Computed values

According to DFT (PBE), the CuIn2(010) surface (No. 12) (film thickness 8.9 Å) has a WF of 3.9 eV.
At the PW91 level, the (001) surface of W2Mo (Fmmm) (20.0 Å film) shows a surface energy per unit area of 3.1 J m-2.
According to DFT (PBE), a sheet of NbSe2 has a WF of 5.5 eV.
According to DFT (PBE), the (100) surface of ZrHfO4 (I-4m2) (8.0 Å film) has a mean nearest-neighbour (NN) spacing of 2.004 Å and a shortest interatomic distance of 1.931 Å.
According to HSE06@PBE, the α-GeTe(11-20) surface (film thickness 8.4 Å) has a computed energy gap of 1.1 eV. Experiment gives bulk GeTe (R3m) an optical gap of 0.5 eV.
At the DFT (PBE) level, the point defect V_C^{0} (site 2 of 2) in TaC (No. 186) (32-atom cell, Ta-rich growth conditions) shows an energy of formation of 1.4 eV.
According to r2SCAN+D3(BJ), a neutral V-on-Hf antisite (site 2 of 2) in Hf2TiVO8 (P1) (36-atom cell, from the pure elements) (remark: doubtful: it includes the strain energy of another functional's geometry) has an energy of formation of 3.2 eV.
At the PBE0@PBE level, the GeSiO4(010) surface (No. 65) (film thickness 6.1 Å) shows a computed lowest direct bandgap of 5.148 eV.
At the GFN1-xTB (tight binding) level, N substituting for C (4-fold site) in PbSi4C5 (I-4) (5% N) shows a computed largest energy gap near the Fermi level of 2.232 eV and a computed gap between the highest occupied and lowest unoccupied levels of 0.000 eV.
At the PBE0@PBE level, the (10-10) surface of wurtzite ZnO (P63mc) (8.5 Å film) shows a computed energy gap of 3.4 eV. Experimentally, bulk ZnO (P63mc) has a band gap of 3.37 eV (300 K).
According to DFT (r2SCAN), the (110) surface of B2 ScRh (Pm-3m) (13.5 Å film) (remark: doubtful) has a surface energy per unit area of 1.7 J m-2.
According to DFT (r2SCAN), the point defect Ge_Si (site 3 of 4) in ZrPt3Si4 (No. 6) (1 out of 16) has a ΔE_sub of 0.1 eV.